Calculated properties

Calculations on a neutral In vacancy in Ti6InBi (space group Pm-3) (32-atom cell) with HSEsol yield a DOS within ~0.4 eV of E$_{F}$ of 1.129 states/eV per atom.
With r²SCAN+rVV10, we obtain for full-Heusler FeCo$_{2}$Ge a DOS within ~0.4 eV of E$_{F}$ of 0.251 states/eV per atom, a spin polarisation near the Fermi level of 18.43 % and a largest single-site spin moment (m$_{max}$) of 3.138 μB.
Calculations on a substitutional Si impurity at the Ga site in BaPd$_{3}$Ga$_{2}$ (space group P6/mmm, No. 191) (site fraction 1/12) with vdW-DF2 yield a DOS within ~0.4 eV of E$_{F}$ of 0.378 states/eV per atom.
Calculations on Ir$_{4}$Ru$_{5}$ (space group I4/mmm, No. 139) with vdW-DF2 yield a DOS within ~0.4 eV of E$_{F}$ of 0.932 states/eV per atom.